First-principles data

With r²SCAN (VASP), we obtain for Te on Ag's site at the coherent twin boundary on (111) in Ag in Fm-3m (remark: this method missed its lab check) a change in fault energy per 1% of sites, estimated for a dilute random solid solution of -1.7 mJ/m².